compound, system, method, remark, result
α-cristobalite SiO2(101) surface with 4.9 single silanol groups per nm², "surface O atom (bonded to Si, and to Cu of the adsorbate; 0.4 Å below the adsorbate-free surface's top heavy atom) beside the adsorbed product of the step O-H* + Cu(dmap)2 → O-Cu(dmap)* + Hdmap (dmap = 1-dimethylamino-2-propoxo), adsorbate coverage of 0.61 per nm²", PBEsol ΔSCF on r²SCAN+rVV10 geometries, "its lab check passed, but had no case like this; the product may have lower forms", "O 1s binding energy (referenced to the vacuum level of the adsorbate-free surface, calibrated to one measured line) 536.31 eV; O 1s relative binding energy (substrate line set to zero) -1.63 eV"
"hydroxylated monoclinic HfO2(-111), with 2.3 terminal OH and 2.3 bridging OH per nm²", "surface O atom (bonded to Hf, and to Hf of the adsorbate; accepting an H bond from O; level with the adsorbate-free surface's top heavy atom) beside the adsorbed product of the step O-Hf(NMe2)3* + O → O-Hf(NMe2)2(NMeCH2)* + OH (earlier: Hf(NMe2)4 binds at O-H and loses NMe2 as HNMe2), coverage 0.76 per nm²", PBEsol ΔSCF on r²SCAN+rVV10 geometries, "its lab check passed, but had no case like this; the product may have lower forms", "O 1s binding energy (referenced to the vacuum level of the adsorbate-free surface, calibrated to one measured line) 535.05 eV; O 1s relative binding energy (substrate line set to zero) -0.30 eV"
OH-terminated m-ZrO2(-111) (4.5 bridging OH nm⁻²), "surface O atom (bonded to 2 Zr, and to Si of the adsorbate; 0.1 Å below the adsorbate-free surface's top heavy atom) beside the adsorbed product of the step O-H* + SiH(NMe2)3 → O-SiH(NMe2)2* + HNMe2, adsorbate coverage of 0.75 per nm²", PBEsol ΔSCF on r²SCAN+rVV10 geometries, "its lab check passed, but had no case like this; the product may have lower forms", "O 1s binding energy (referenced to the vacuum level of the adsorbate-free surface, calibrated to one measured line) 535.36 eV; O 1s relative binding energy (substrate line set to zero) 0.53 eV"
hydroxyl-terminated alpha-Al2O3(0001) with 5.1 terminal and 5.1 bridging OH groups per square nanometer, "surface O atom (bonded to 3 Al; 2.4 Å below the adsorbate-free surface's top heavy atom) beside reacted aniline (turned into C6H8N (with H from the slab, with no bond to the surface)), adsorbate coverage of 0.73 per nm²", r²SCAN ΔSCF on r²SCAN+rVV10 geometries, other products may be lower, "O 1s binding energy (referenced to the vacuum level of the adsorbate-free surface, calibrated to one measured line) 535.94 eV; O 1s relative binding energy (substrate line set to zero) -0.58 eV; initial-state contribution to the O 1s core-level shift relative to the substrate peak -0.82 eV; O 1s XPS shift due to final-state effects, measured from the substrate's own peak 0.24 eV"